DFT results

Crystal & Symmetry & Case & Functional & Remark & Result & experiment \\
\hline
NaZnP & #194 & - & DD-RSH-CAM & - & calculated width of the largest electronic gap close to EF 2.115 eV; calculated electronic gap between occupied and empty levels 2.115 eV & - \\
Y6Sc6ON11 & #5 & mid pair & r²SCAN & - & calculated width of the largest electronic gap close to EF 0.516 eV; calculated electronic gap between occupied and empty levels 0.000 eV & - \\
Cs2GeBr6 & Fm-3m & neutral Br-on-Ge antisite, 36-atom cell & r2SCAN+rVV10 & - & calculated width of the largest electronic gap close to EF 0.421 eV; calculated electronic gap between occupied and empty levels 0.421 eV & - \\
ilmenite-type ZnSiO3 & R-3 & Cu substituting for Si, 1 in 8 & HSE06 & doubtful: the run may have ended in a false, metastable or unconverged electronic or spin state & calculated width of the largest electronic gap close to EF 2.954 eV; calculated electronic gap between occupied and empty levels 0.000 eV & - \\
ScPoBr & #59 & neutral vacant Br site (Vac_Br), cell size N_atoms = 24 & HSE06+D3(BJ) & - & calculated width of the largest electronic gap close to EF 0.873 eV; calculated electronic gap between occupied and empty levels 0.000 eV & - \\
Mg7ZnO8 & Pmmm & - & r2SCAN0 & - & calculated width of the largest electronic gap close to EF 7.015 eV; calculated electronic gap between occupied and empty levels 7.015 eV & - \\
InGa3As4 & Pmm2 & - & HSE06 & - & calculated width of the largest electronic gap close to EF 0.943 eV; calculated electronic gap between occupied and empty levels 0.943 eV & In0.25Ga0.75As (alloy, F-43m): band gap = 1.18 eV (film, strained on GaAs, optical measurement) \\
RbTlS & #156 & Se at the S position (Se_S), on 1 of 9 sublattice sites & MS-B86bl & - & calculated width of the largest electronic gap close to EF 1.770 eV; calculated electronic gap between occupied and empty levels 1.770 eV & - \\
LiO2 & #14 & - & PBEsol & - & calculated width of the largest electronic gap close to EF 3.825 eV; calculated electronic gap between occupied and empty levels 0.267 eV & - \\
ordered BeHgS0.5Te1.5 & #25 & Ga at the Be position (Ga_Be) (next to 4 Te), on 1 of 8 sublattice sites & r²SCAN & - & calculated width of the largest electronic gap close to EF 0.290 eV; calculated electronic gap between occupied and empty levels 0.000 eV & - \\
Cu2CdSnS4 & Pmn21 & Bi substituting for Cd, 1 in 4 & LDA & - & calculated width of the largest electronic gap close to EF 0.285 eV; calculated electronic gap between occupied and empty levels 0.000 eV & undoped Cu2CdSnS4 (I-42m): band gap = 1.37 eV \\
Mg3Zn3S4Se2 & #8 & - & PBEsol & - & calculated width of the largest electronic gap close to EF 2.127 eV; calculated electronic gap between occupied and empty levels 2.127 eV & - \\
ordered Mg0.2Cd0.8S0.4Se0.6 & #8 & Li at the Cd position (Li_Cd) (site 2 of 4), on 1 of 12 sublattice sites & HSE06 & - & calculated width of the largest electronic gap close to EF 1.972 eV; calculated electronic gap between occupied and empty levels 0.000 eV & - \\
MnHfF6 & R-3 & Ta substituting for Hf, 1 in 4 & HSE06 & doubtful & calculated width of the largest electronic gap close to EF 3.255 eV; calculated electronic gap between occupied and empty levels 2.280 eV; total spin moment per cell 21 μB; highest spin magnetic moment among all atomic sites 4.487 μB & - \\
SiC & #156 & - & HSE06 & - & calculated width of the largest electronic gap close to EF 2.669 eV; calculated electronic gap between occupied and empty levels 2.669 eV & SiC (6H, P63mc): band gap = 3.02 eV \\
delafossite CuInO2 & #166 & P at the In position (P_In), on 1 of 7 sublattice sites & HSE06 & - & calculated width of the largest electronic gap close to EF 2.044 eV; calculated electronic gap between occupied and empty levels 2.044 eV & - \\